{"compound": "Sc2MoSi2", "space_group": "P4/mbm, #127", "method": "SevenNet-0 (machine-learned potential)", "formation energy [eV/atom]": -0.75}
{"compound": "Ba2CuAu3P8", "space_group": "C2, #5", "method": "DFT-r2SCAN", "formation energy [eV/atom]": -0.54}